First-principles data

r2SCAN predicts that a (0001) slab of CaAlIO6 (space group P312, trigonal) has a VBM depth below vacuum of 5.04 eV.
r2SCAN gives Co3Cd3In4 (space group R-3m, rhombohedral) (remark: the magnetic order is undecided) a highest magnetic moment on any atom of 1.69 μ_B, a magnetization of 0.27 T, a Fermi-level spin polarization magnitude of 19 % and a min(E_non-FM) − EFM of 0.6 meV per magnetic atom.
r2SCAN gives Co4NiIr5 (space group Amm2, orthorhombic) an average volume per atom of 12.9 A^3/atom.
PBEsol+DMFT at 600 K with a fixed double counting predicts that NiIr7 (space group Fm-3m, cubic) has a magnetic-ion contribution to the states at the poorer edge of the DMFT gap (0 if there is no gap or a wide band sets it) of 0.00 %.
HSE06+D3 predicts that AgRuO(PO4) (space group Pnna, orthorhombic) (remark: the magnetic order is undecided) has a total magnetic moment per atom of 0.00 μB per atom.
r²SCAN+U predicts that dimolybdenum trioxide (space group R-3c, rhombohedral) has a ΔHf of -1.86 eV per atom.
r2SCAN gives La5GdTh8Pu (space group P3m1, trigonal) a ρ_calc of 9.77 g cm⁻³, an energy above the convex hull of competing phases of 26 meV per atom, a cohesive energy of 4.95 eV per atom and a N(EF) of 1.25 per eV per atom.
r²SCAN+U gives KNiO2 (space group P21/c, monoclinic) a ΔHf of -1.20 eV per atom.
r2SCAN gives Cr5B2 (space group Cmmm, orthorhombic) a ΔHf of -0.22 eV per atom.
r²SCAN+U gives copper(II) metavanadate (space group C2, monoclinic) a ΔHf of -1.95 eV per atom.
r²SCAN+rVV10 predicts that Ag2ZnCoS3 (space group P1, triclinic) has an average volume per atom of 16.6 A^3/atom.
r2SCAN predicts that a (100) slab of Sc3MnC4 (space group Immm, orthorhombic) has a surface energy σ of 2.07 J m⁻².